Q: What does HSE06 give for a selenium-on-chlorine substitution (Se_Cl) (site 2 of 2) in rubidium chloride (RbCl) (space group R3m, #160) (1 out of 14)?
A: The substitution energy E_sub is 3.18 eV.

Q: What does HSE06 give for Tl substituting for In (next to 4 In and 2 Se) in In2Se (space group C2/m) (1 in 16)?
A: The substitution energy E_sub is -0.08 eV.

Task: estimate the HSE06+D3(BJ) result for an arsenic-on-tantalum substitution (As_Ta) (site 2 of 2) in 6R-tantalum disulfide (1 out of 8).
Answer: substitution energy E_sub 4.50 eV

Q: What does MACE-MPA-0 (machine-learned potential) give for a cadmium-on-indium substitution (Cd_In) in InGaAl2O6 (space group R-3, #148) (1 out of 4)?
A: The substitution energy E_sub is 2.07 eV.

Q: What does r²SCAN give for a sulfur-on-selenium substitution (S_Se) in NpOSe (space group P4/nmm, #129) (1 out of 8)?
A: The substitution energy E_sub is -1.74 eV.

Task: estimate the HSE06 result for a platinum-on-nickel substitution (Pt_Ni) in Rh7Ni2 (space group P-31m, #162) (1 out of 6).
Answer: substitution energy E_sub 0.12 eV

Q: What does PET-MAD-S 1.6 (machine-learned potential) give for a strontium-on-barium substitution (Sr_Ba) in barium polonide (BaPo) (space group Fm-3m, #225) (1 out of 16)?
A: The substitution energy E_sub is 0.36 eV.

Task: estimate the r²SCAN result for a chlorine-on-carbon substitution (Cl_C) in Ti2GaC MAX phase (1 out of 8) (remark: doubtful).
Answer: substitution energy E_sub 1.74 eV